Calculated properties

Calculations on ordered Ba0.5Sr0.5IrGe3 (space group Amm2, no. 38) with HSE06 yield a cell volume per atom of 20.6 Å^3/atom.

With r2SCAN+rVV10, we obtain for CoNi2Ga (space group P4/mmm) a cell volume per atom of 11.2 Å^3/atom.

Calculations on HfTaN (space group Cmmm, no. 65) with r2SCAN yield a cell volume per atom of 14.4 Å^3/atom.

With PBEsol, we obtain for Mo2RuIr5Al4 (space group I4/mmm, no. 139) ([100] axis strained uniaxially by -0.8%) a cell volume per atom of 13.6 Å^3/atom.